Compound, Symmetry, Theory, Formation energy [eV per atom]
Ca2Ni3O8, "C2/m, no. 12", r²SCAN+rVV10, -1.75
Gd7LuNi8O16, "P-1, no. 2", HSE06, -2.48
BaCrN2, Cmce, r2SCAN, -0.97
Co8AlB15O32, "P1, no. 1", r²SCAN+U, -2.28
NaCaMgAlSi4O12, "C2, no. 5", r²SCAN+rVV10, -3.15
NaSr2Pd, C2/m, r2SCAN, -0.33
Rh5Pt2, "I4/mmm, no. 139", r2SCAN, -0.01
W3Fe3C, Fd-3m, revTPSS, -0.06